According to r2SCAN+rVV10, Y adatom on free-standing O-doped 1H-MoSe$_2$ monolayer (one upper-face Se replaced by O) (binding site reached from above the sheet) has a Bader partial charge of yttrium of 1.67 e, a Hirshfeld spin moment of Y of 0.49 μ_B, a total magnetic moment of 3 μ_B, a shortest Y-O distance of 2.03 Å, a shortest Y-Se distance of 2.81 Å and a shortest Y-Mo distance of 3.19 Å.

At the RPBE//r2SCAN+rVV10 level, a neutral Te atom on Ge's site in Cl-covered Ge(001)-2×1 (1.28 nm² cell) (remark: r2SCAN+rVV10 missed its lab check; includes a rearrangement of the surface) shows a segregation energy from the ninth to the third atomic layer (under a dimer row), negative if favourable of -0.85 eV.

At the rev-vdW-DF2//r2SCAN+rVV10 level, the reaction Hf(CH3COO)2* + 2 Cl* → Hf vacancy + HfCl2(CH3COO)2(g) at a top Hf atom (originally bonded to 4 O and 3 Cl) on chlorinated monoclinic HfO2(-111), with 9.2 Cl per nm² (1.31 nm² cell) (remark: not checked against measurements; includes the strain of a crowded layer; may include a rearrangement of the surface) shows an energy to desorb the etch product of 2.31 eV.

At the r2SCAN with semicore states level, an O atom (bonded to 1 In and 2 Ga at 1.85 to 2.18 Å) in a-InGaZnO (In:Ga:Zn = 1:2:1) (melt-quench model no. 6, without defects) (remark: such values missed their lab check; a learned potential made the glass) shows a NQCC C_Q for ¹⁷O of 5.63 MHz.

According to ωB97M-V//r2SCAN+rVV10, the reaction ZnCl* + F* + HCl(g) → ZnCl2* + HF(g) at a top Zn atom (originally bonded to 5 F) on ZnF$_2$(101) (1.32 nm² surface cell) (remark: not checked against measurements; a state may be metastable) has a reaction energy of the ligand's uptake of -0.29 eV.

At the r2SCAN+rVV10 level, Sr/Nb co-substituted HfO$_2$ (monoclinic, P21/c) with cation fractions of 6.25% and 12.5%, respectively (zero external stress, random alloy modelled by one Hf$_{26}$Nb$_4$Sr$_2$O$_{64}$ SQS) shows a mass density ρ of 9.332 g/cm3 and an effective polar phonon frequency of 331 cm^-1.

According to HSE06, Si-site Mn in zinc-blende SiGe (an ordered alloy, charge -2, spin 5/2, about Td symmetry, nucleus: Si with 4 Ge at 2.37 to 2.41 Å, 3.94 Å from the atom with the most spin, mean of 12 alike) (remark: the isotropic part lacks core polarization) has a smallest-magnitude principal value of the ²⁹Si hyperfine tensor of -4.14 MHz, a ²⁹Si A-tensor principal component of second-largest magnitude of -4.25 MHz and a largest-magnitude principal value of the ²⁹Si hyperfine tensor of -5.30 MHz.

According to HSE06, the near-interfacial B_Si defect with H incorporated in HfO$_2$-on-Si(001) (depth 8.6 Å in the Si, upper (001) face against HfO$_2$, interface 1) (remark: one site in one model) has a spin-only total magnetic moment of the supercell, charge state 0 of 0.00 μ_B.